Simulation summary

Q: What does r2SCAN give for the asymmetric 35.4° grain boundary (1 -4 1)/(-11 -4 5) (Σ27) in fluorite CoSi2 (remark: may depend on the cell's size)?
A: The excess volume per area is 0.17 Å, the shortest Si-Si distance is 2.31 Å, the shortest Si-Co distance is 2.18 Å and the shortest Co-Co distance is 2.51 Å.

Q: What does LAK on r²SCAN geometries give for an O atom (neighbours Zn at 1.96 Å (which has 4 O), Ga at 1.97 Å (4 O), Zn at 2.12 Å (3 O), In at 2.32 Å (4 O); 3.11 Å from the defect) at an O vacancy (charge +1; the missing O was bonded to 1 In and 3 Zn; nearest metals In at 1.9 Å, Zn at 2.3 Å, Zn at 2.3 Å, Zn at 2.5 Å and Ga at 3.8 Å) in InGaZnO4 (amorphous, low density, 5.24 g/cm³) (remark: not checked against measurements; a learned potential made the glass; this form is never the stable one in HSE06)?
A: The isotropic ¹⁷O hyperfine coupling is -120 MHz, the principal ¹⁷O hyperfine value (smallest in size) is -106 MHz, the principal ¹⁷O hyperfine value (middle in size) is -106 MHz and the principal ¹⁷O hyperfine value (largest in size) is -147 MHz.

Q: What does PBEsol + transition-state theory with r²SCAN vibrations give for RhSi (P213) (stoichiometric crystal) (remark: the same calculation in r2SCAN missed its lab check on diffusion in compounds; a lower path may exist)?
A: The Arrhenius activation energy at 300 °C of the net-transport (not tracer) diffusivity of Rh is 3.75 eV, the log10 of the net-transport (not tracer) diffusivity of Rh in cm²/s at 100 °C is -50.6, the log10 of the net-transport (not tracer) diffusivity of Rh in cm²/s at 300 °C is -32.9 and the log10 of the net-transport (not tracer) diffusivity of Rh in cm²/s at 400 °C is -28.0.

Task: estimate the ωB97M-V/SMD//B3LYP-D4 result for the third saddle point along the reaction path for B–O bond rupture by HF in water-solvated B(OH)2-OB(OH)2 (cluster model for B2O3) (3 further explicit waters, etchant at 1 mol/L, associative path; at this point: B-O breaks).
Answer: B-O Wiberg bond order (bond to the leaving group) 0.27, intrinsic atomic orbital charge on the central B 1.01 e and intrinsic atomic orbital charge on the leaving O -0.69 e

Task: estimate the rev-vdW-DF2 result for a pseudomorphic Ru film on the bare Ti-terminated TiN(111) surface (remark: the same calculation in r2SCAN+rVV10 missed its lab check on wetting; the slab's magnetism may be an artefact).
Answer: energy per atom to add monolayer 1 from the unstrained bulk metal (negative if it wets) -0.16 eV, energy per atom to add monolayer 2 from the unstrained bulk metal 0.81 eV, energy per atom to add monolayer 3 from the unstrained bulk metal 0.37 eV, change in surface energy from the first monolayer, against the bulk metal -0.32 J/m² and binding energy per atom of the first monolayer against free atoms (positive if bound) 7.32 eV

Q: What does harmonic transition-state theory on optB88-vdW//rev-vdW-DF2 give for the reaction Ni(CH3CH(CH3)NC(CH3)NC(CH3)CH3)* → Ni* + CH3CH(CH3)NC(CH3)NC(CH3)CH3* on Ni-terminated δ-Ni2Si(100) (axes b < a < c) (remark: the same calculation in rev-vdW-DF2 missed its lab check on barriers)?
A: The log10 of the forward rate constant in s⁻¹ (200 °C) is 9.8, the log10 of the forward rate constant in s⁻¹ (300 °C) is 10.3, the log10 of the forward rate constant in s⁻¹ (400 °C) is 10.6 and the log10 of the backward rate constant in s⁻¹ (300 °C, per site at unit coverages) is 11.0.

Q: What does ωB97M-V//PBE0-D3(BJ) give for the gas-phase reaction InMe2(OiPr) + NH3 → InMe2(NH2) + iPrOH (remark: not checked against measurements; the saddle lies below the separated products; the reactants first form a complex; the barrier from the reactants' complex may be much higher)?
A: The activation enthalpy at 298 K (one step, from separated reactants) is -32.2 kJ/mol, the Gibbs energy of activation at 298 K and 1 bar (one step, from separated reactants) is 17 kJ/mol, the Gibbs energy of activation at 500 K and 1 bar (one step, from separated reactants) is 50 kJ/mol and the Gibbs energy of activation at 700 K and 1 bar (one step, from separated reactants) is 82 kJ/mol.

Task: estimate the harmonic transition-state theory on rev-vdW-DF2 result for the reaction Ru(acac)* + O* → Ru* + CH3C(O)2CHC(CH3)O* on Ru(10-15) (acac: acetylacetonate) (remark: this method missed its lab check on barriers; a much lower path may exist).
Answer: log10 of the forward rate constant in s⁻¹ (200 °C, per site at unit coverages) -13.3, log10 of the forward rate constant in s⁻¹ (300 °C, per site at unit coverages) -8.7, log10 of the forward rate constant in s⁻¹ (400 °C, per site at unit coverages) -5.5 and log10 of the backward rate constant in s⁻¹ (300 °C, per site at unit coverages) 0.0

Q: What does HSE06-D3(BJ)//r²SCAN+rVV10 give for the reaction Ru(tmm)(CO)3 → Ru(tmm)(CO)2* + CO (Ru(tmm)(CO)3 = tricarbonyl(trimethylenemethane)ruthenium) on OH-passivated 4H-SiC(0001) (one Si–OH bond per topmost Si) (0.98 nm² supercell) (remark: not checked against measurements; on the hexagonally stacked one of this polytype's two terraces)?
A: The reaction energy (from the separated reactants to the separated products) is 1.09 eV.

Task: estimate the scalar-relativistic r²SCAN result for the V + Sr system (two neutral atoms in free space) (most stable electronic state found).
Answer: energy of the next electron configuration found above the lowest (0.3 Å apart) 0.22 eV, energy of the next electron configuration found above the lowest (0.35 Å apart) 0.07 eV, energy of the next electron configuration found above the lowest (0.4 Å apart) 0.50 eV, energy of the next electron configuration found above the lowest (0.45 Å apart) 0.96 eV, energy of the next electron configuration found above the lowest (0.5 Å apart) 0.08 eV and energy of the next electron configuration found above the lowest (0.6 Å apart) 0.17 eV

Q: What does PBEsol (partly with r²SCAN force constants) + T-matrix and Boltzmann transport give for a P-on-O substitution in α-BeO (charge q = 0, spin moment 1 μ_B, n_def = 1×10²⁰ cm⁻³, orientationally averaged) (remark: the same calculation in r2SCAN missed its lab check; leaves out scattering by the defect's spin or reorientation; the change in the bonds probably reaches beyond the atoms calculated; from a small supercell, whose images affect the defect strongly; rough, as an atom is too loosely held to be harmonic)?
A: The lattice thermal conductivity at 300 K (free paths limited by boundaries to 20 nm) is 39.8 W/(m K), the lattice thermal conductivity at 300 K (free paths limited by boundaries to 100 nm) is 77.4 W/(m K) and the lattice thermal conductivity at 300 K (free paths limited by boundaries to 1000 nm) is 109 W/(m K).

Q: What does r²SCAN+rVV10 give for tetragonal (P42/nmc) Hf0.5Zr0.5O2 with Sc on 12.5% of the cation sites and compensating vacancies on 3.12% of the O sites (clamped to the polar phase's (001) plane at -2% biaxial strain, in its own lowest orientation, one quasi-random Hf14Zr14Sc4O62 cell)?
A: The mean Bader charge of Sc is 2.12 e, the mean Bader charge of Hf is 2.73 e, the mean Bader charge of Zr is 2.69 e and the mean Bader charge of O is -1.36 e.

Q: What does r2SCAN give for polar o-ZrO2 (Pca21) with 12.5% Y on the cation sublattice, 3.12% compensating vacancies on the O sublattice and sequential dopant filling of neighboring cation planes normal to the a axis (Pbcm-mediated uniform switching, O displaced through the metal planes, Zr28Y4O62 supercell, no external stress) (remark: not checked against measurements; the polar phase is strongly distorted; includes an atom's hop to another site)?
A: The switching barrier is 154.7 meV per formula unit, the energy of the reversed state relative to the start, with the dopants left in place is 13.2 meV per formula unit and the spontaneous polarization (half the charge switched along c) is 68.6 μC/cm².

Q: What does r²SCAN+rVV10 give for an Ru(0001) substrate with a pseudomorphic Zn coating (1-monolayer film)?
A: The work function is 4.69 eV, the shortest distance from the first layer to substrate Ru is 2.67 Å, the Bader charge per atom of the first layer is 0.10 e and the magnitude of the top layer's Hirshfeld spin moment per atom is 0.00 μB.

Task: estimate the PBE0-D3(BJ)//ωB97X-D3(BJ) result for the gas-phase ion-pair formation e⁻ + ScH → Sc⁺ + H⁻ + e⁻ (remark: not checked against measurements; a ground state's spin is unsure).
Answer: thermochemical threshold energy at 0 K 8.06 eV

Task: estimate the RPBE//rev-vdW-DF2 result for OH(ads) on Rh(111) (surface cell area 1.01 nm²).
Answer: mean formation energy per adsorbate (1.0 per nm², against H2O(g) and H2(g)) 0.54 eV, mean formation energy per adsorbate (4.0 per nm², against H2O(g) and H2(g)) 0.42 eV, mean formation energy per adsorbate (7.9 per nm², against H2O(g) and H2(g)) 0.40 eV, mean formation energy per adsorbate (11.9 per nm², against H2O(g) and H2(g)) 0.55 eV, mean formation energy per adsorbate (13.9 per nm², against H2O(g) and H2(g)) 0.67 eV and mean formation energy per adsorbate (15.9 per nm², against H2O(g) and H2(g)) 0.73 eV

Q: What does RPBE ΔSCF on r²SCAN+rVV10 geometries give for a surface Ir atom (bonded to 9 Ir, and to Cl of the adsorbate; 1.2 Å below the adsorbate-free surface's top heavy atom) beside intact adsorbed Si2Cl6 on p(2×2)-O/Ir(111) (0.25 ML, fcc hollow) (at a coverage of 0.98/nm²) (remark: its lab check passed, but had no case like this; at best metastable, as a reacted form is lower)?
A: The core-level Ir 4f7/2 binding energy (from the Fermi level, calibrated to one measured line) is 60.22 eV and the core-level Ir 4f7/2 binding-energy shift (relative to the substrate's own line) is -0.59 eV.

Task: estimate the ωB97M-V/SMD//B3LYP-D4 result for the aqueous cleavage of the Hf-O bond of Hf(OH)2F-OHf(OH)3 (a cluster model of HfO2) by H2O2 (keeping its O-O bond) (3 further explicit waters, etchant at 1 mol/L, a path on which the metal first binds the new group) (remark: this method missed its lab check; includes the metal's uptake of water; the metal may hold too few waters; forms with a further bridge, which can be much lower, were left out).
Answer: Gibbs energy of the reactant complex relative to the separated reactants (25 °C) -59.2 kJ/mol, Gibbs energy of the first intermediate relative to the separated reactants (with the bond whole and a new group other than water on the metal, 25 °C) -80.8 kJ/mol, Gibbs energy of the second intermediate relative to the separated reactants (with the bond whole and a new group other than water on the metal, 25 °C) -120.0 kJ/mol, Gibbs energy of the third transition state relative to the separated reactants (2 H transfers, 25 °C) -62.4 kJ/mol, Gibbs energy of the third intermediate relative to the separated reactants (with the bond whole and a new group other than water on the metal, 25 °C) -64.9 kJ/mol and Gibbs energy of the fourth intermediate relative to the separated reactants (with the bond whole and a new group other than water on the metal, 25 °C) -65.1 kJ/mol

Q: What does PBE0-D3(BJ) give for the gas-phase reaction Al(CH3)BrCl → Al(CH3)Cl + Br (remark: not checked against measurements)?
A: The reaction enthalpy at 298 K is 416.1 kJ/mol and the reaction entropy at 298 K and 1 bar is 128 J/(mol K).

Task: estimate the r2SCAN result for Y,Ta-codoped polar orthorhombic ZrO2 (Pca2₁) with 6.25% Y and 6.25% Ta on the cation sites (ε_biax = +2%, (001) film, one Zr28Y2Ta2O64 SQS, monodomain, axes: 1 long, 3 along P (P = 0 in fluorite)) (remark: not checked against measurements).
Answer: elastic constant C11 145 GPa, elastic constant C22 332 GPa, elastic constant C33 332 GPa, elastic constant C23 93 GPa, elastic constant C13 31 GPa and elastic constant C12 25 GPa

Task: estimate the ωB97M-V/C-PCM//B3LYP-D4 result for cleavage by OH⁻ in water of the Si–N bond of a corner SiH-NH unit in the silicon nitride cage cluster Si4(NH)6 with its remaining corners capped by H (1 M etchant, 3 more waters treated explicitly, associative channel) (remark: this method missed its lab check; the change with temperature is unreliable; ωB97M-V's Si-N barriers are far below those from measured etch rates).
Answer: log10 of the Eyring rate per bond in s⁻¹ (80 °C, 1 mol/L of etchant) 4.5

Task: estimate the optB88-vdW//rev-vdW-DF2 result for the reaction CCN* → CN* + C* on Al-terminated θ-CuAl2(001) (remark: not checked against measurements; the surface itself rearranges).
Answer: reaction energy (each species adsorbed separately) 0.85 eV

Task: estimate the PBEsol result for Zn and Hf co-doped wurtzite AlN (8.33% and 8.33% of cation sites, respectively) ((0001) growth plane, +2% biaxial strain, one quasi-random Al40Zn4Hf4N48 simulation cell, free of domain walls) (remark: not checked against measurements).
Answer: elastic constant C11 312 GPa, elastic constant C12 117 GPa, elastic constant C13 113 GPa, elastic constant C33 243 GPa and elastic constant C44 106 GPa

Q: What does HSE06-D3(BJ)//r²SCAN+rVV10 give for the reaction O-H* + (O)2MoF4* → (O)3MoF3* + HF (later ligand exchange; following O-H* + MoF6 → O-MoF5* + HF and then O-H* + O-MoF5* → (O)2MoF4* + HF; the grafted Mo is bonded to two O and one OH of the surface) on hydroxylated α-Al2O3(0001) with 15.3 bridging OH/nm² (1.37 nm² surface cell) (remark: not checked against measurements)?
A: The reaction energy (to the separated products) is 0.82 eV, the reaction energy (to the separated products, at the best site found) is -0.11 eV, the reaction energy (to the adsorbed products, before desorption) is 0.25 eV and the desorption energy of the gaseous product is 0.57 eV.